Calculated properties

Within PBE+D3(BJ), WTaS4 (P2/m) is found to have a mean distance between the tantalum site and the 8 closest atoms of 2.653 Å.